Calculated properties

At the rev-vdW-DF2 level, SiCl₃* on Rh(211) (remark: some starts fell apart, so it may be short-lived) shows a shortest Cl-Rh distance (adsorbate Cl, surface Rh) of 2.52 Å, a shortest Si-Rh distance (adsorbate Si, surface Rh) of 2.31 Å and a longest intra-adsorbate Cl-Si bond length of 2.25 Å.